Within r2SCAN+rVV10, orthorhombic Ba2SiS4 [Pnma] is found to have a shear elastic modulus of 19 GPa and an E-modulus of 49 GPa. Within r2SCAN+rVV10, orthorhombic VO2F [Cmcm] is found to have a shear elastic modulus of 44 GPa and an E-modulus of 105 GPa.